Task: estimate the HISS result for the SrPdF6 (11-20) surface (space group R-3m) (film 7.3 angstroms in thickness).
Answer: calculated VBM–CBM gap 5.6 eV

Task: estimate the HSE06 result for the Ni3Sn2Sb2 (010) surface (space group Cm) (film 6.0 angstroms in thickness).
Answer: DOS near EF (about ±0.2 eV) 0.398 states/eV per atom

Task: estimate the PBEsol result for the Sc5BiTe4 (010) surface (space group Immm) (film 8.8 angstroms in thickness).
Answer: E_surf 0.4 J m⁻²

Task: estimate the TM result for a neutral O interstitial in ordered Ga1.25Al0.75NP (space group R3m) (supercell size: 48 atoms, reference: pure elements) (remark: doubtful: it includes the strain energy of another functional's geometry).
Answer: defect formation energy -2.3 eV

Task: estimate the r2SCAN+SOC result for a neutral Mg-on-Pd antisite in BaMg4Pd (space group Pmma) (supercell size: 24 atoms, reference: pure elements) (remark: doubtful: it includes the strain energy of another functional's geometry).
Answer: defect formation energy 2.2 eV

Task: estimate the TM result for Sn substituting for Bi in RbGaBiH (space group P3m1) (1 in every 9 substituted) (remark: doubtful: it includes the strain energy of another functional's geometry).
Answer: energy of substitution 0.7 eV

Task: estimate the HSE06 result for Se substituting for O in inverse perovskite Ca3SnO (1 in every 7 substituted).
Answer: calculated largest gap near EF 0.355 eV and calculated HOMO-LUMO gap 0.355 eV

Q: What does MACE-MPA-0 (machine-learned potential) give for a neutral O interstitial in LaAu7Zn5 (space group C2) (26-atom cell, from the pure elements) (remark: doubtful)?
A: The defect formation energy is -1.8 eV.

Q: What does r2SCAN+SOC give for Ca2LaYIr2Zn2 (space group C2) (remark: doubtful: it includes the strain energy of another functional's geometry)?
A: The ΔE_mix vs. Amm2 CaLaIrZn and Amm2 CaYIrZn is 0.433 meV/atom.

Q: What does PBEsol give for the ZrTiSn (100) surface (space group I4/mmm) (film 5.9 angstroms in thickness) (remark: doubtful)?
A: The magnetic moment per atom is 0.4 μB per atom.

Task: estimate the rev-vdW-DF2 result for a neutral native Sr interstitial in SrRuIrO6 (space group P312) (supercell of 27 atoms).
Answer: calculated HOMO-LUMO gap 0.000 eV

Q: What does vdW-DF2 give for the Ba4Sr2Ca3 (010) surface (space group C2/m) (film 9.3 angstroms in thickness)?
A: The DOS near EF (about ±0.2 eV) is 0.994 states/eV per atom.

Q: What does BEEF-vdW give for a neutral Hf vacancy in HfNbN2 (space group Pbcm) (32-atom cell)?
A: The DOS near EF (about ±0.4 eV) is 0.344 states/eV per atom.

Q: What does r2SCAN give for a neutral Au-on-Pt antisite (next to 2 Au and 10 Pt) in Pt8Au (space group I4/mmm) (27-atom cell)?
A: The DOS near EF (about ±0.4 eV) is 1.350 states/eV per atom.

Q: What does HSE06 give for a neutral As-site vacancy (next to 2 Ga and 2 In) in InGa2Al3As6 (space group Pmm2) (supercell size: 24 atoms, reference: pure elements) (remark: doubtful: it includes the strain energy of another functional's geometry)?
A: The defect formation energy is 3.0 eV.

Q: What does MACE-MPA-0 (machine-learned potential) give for Y3AlN (space group Pm-3m)?
A: The cell volume per atom is 22 Å³ per atom.

Task: estimate the PBEsol+SOC result for a (10-11)-oriented slab of AlB2 (about 10 Å thick, with manganese in place of the outermost aluminum).
Answer: DOS near EF (about ±0.2 eV) 0.298 states/eV per atom, largest on-site spin moment 3.038 μB and largest single-atom μ_orb (magnitude) 0.007 μB

Q: What does r2SCAN give for the Zr2Mo2C3 (11-20) surface (space group R3m) (film 7.9 angstroms in thickness)?
A: The E_surf is 2.5 J m⁻².

Task: estimate the B1WC result for ordered CdS0.25Se0.75 (space group Amm2).
Answer: calculated VBM–CBM gap 1.5 eV

Task: estimate the HSE06 result for O substituting for F in Fr2NaTlF6 (space group Fm-3m) (4.17% O) (remark: doubtful).
Answer: calculated largest gap near EF 3.622 eV

Q: What does HSE06 give for the AgCu3Al2 (11-20) surface (space group P3m1) (film 4.1 angstroms in thickness) (remark: doubtful: it includes the strain energy of another functional's geometry)?
A: The E_surf is 1.2 J m⁻².

Task: estimate the r2SCAN result for a neutral Pd-on-Sc antisite (14-fold site) in Sc3PdAg2 (space group P4/mmm) (supercell size: 24 atoms, reference: pure elements).
Answer: defect formation energy 0.2 eV

Q: What does r2SCAN give for a neutral Nb-site vacancy (site 3 of 3) in HfNb6AlC4 (space group P-6m2) (supercell of 48 atoms)?
A: The average outward breathing displacement of the defect's nearest neighbours is 0.057 angstrom and the maximum displacement of a host atom from its unrelaxed position is 0.090 angstrom.

Task: estimate the r2SCAN result for K2TlPO4 (space group Imm2).
Answer: cell volume per atom 17 Å³ per atom

Task: estimate the r2SCAN result for the NiPt (001) surface (space group I41/amd) (film 9.5 angstroms in thickness) (remark: doubtful).
Answer: E_surf 2.2 J m⁻²

Task: estimate the r2SCAN result for vanadium substituting for Hf (site 1 of 3) in ordered Hf0.6Ti0.4Se1.8Te0.2 (space group P3m1) (1 in every 9 substituted).
Answer: DOS near EF (about ±0.4 eV) 0.241 states/eV per atom, spin polarisation of the electronic states near the Fermi level 26.78 %, total spin moment ms of the cell 1.364 μB and largest on-site spin moment 1.600 μB

Task: estimate the r2SCAN result for the Sr2NiO3Cl (100) surface (space group P4/nmm) (film 7.6 angstroms in thickness).
Answer: largest on-site spin moment 0.952 μB

Q: What does r2SCAN give for RbAu2PSe4 (space group I222)?
A: The lattice parameter a is 6.433 angstrom, the cell length b is 8.328 angstrom and the length of lattice vector c is 8.867 angstrom.

Task: estimate the SOGGA result for the orthorhombic LuGaO3 (100) surface (film 11.0 angstroms in thickness).
Answer: ionization potential (IP) 6.2 eV

Q: What does HSE06 give for Au substituting for Ru in CsCl-type RuSi (space group Pm-3m) (1 in 16)?
A: The DOS near EF (about ±0.4 eV) is 0.220 states/eV per atom.

Q: What does PBEsol give for TiCo8 (space group C2/m)?
A: The calculated VBM–CBM gap is 0.0 eV.

Q: What does r2SCAN give for Si substituting for As in Na2RaAs2 (space group I4/mmm) (1 in every 18 substituted)?
A: The lattice parameter a is 4.799 angstrom, the length of lattice vector c is 12.26 angstrom, the average distance from the impurity site to its closest neighbour is 2.418 angstrom and the relative change in mean atomic volume is 0.465 %.